DFT results

compound & system & method & remark & result \\
\hline
cobalt substituting for aluminum at the coincidence interface of Al3Sc(111) with two graphene layers & interfacial area of 0.87 nm² per solute, 3:16 surface-cell matching, rotated 30°, strains of 1.8% and 1.8% applied to the graphene & rev-vdW-DF2 & not checked against measurements; an idealized interface, with no sites tried inside the graphene & minimum segregation energy over all sites, relative to a substitutional site in bulk Al3Sc (negative if bound) 0.51 eV \\
Cu substituting for Sc at the coincidence interface of Al3Sc(111) with N-terminated WC-type TaN(0001) & solute on the most open Sc site, one per 0.87 nm², 1:4 cell match, 0° rotation, TaN strain -1.6% and -1.6% & r2SCAN & not checked against measurements; an idealized interface, with no sites tried inside the TaN & E_seg vs. substitutional solute in bulk Al3Sc (E_seg < 0: segregation favored) -0.42 eV \\
molybdenum substituted for scandium at the symmetrical Σ11 (113)[1-10] tilt boundary in Al3Sc with the L1_2 structure & one solute per 1.11 nm² of boundary area & RPBE & not checked against measurements & minimum segregation energy over all sites, relative to a substitutional site in bulk Al3Sc (negative if bound) -0.75 eV \\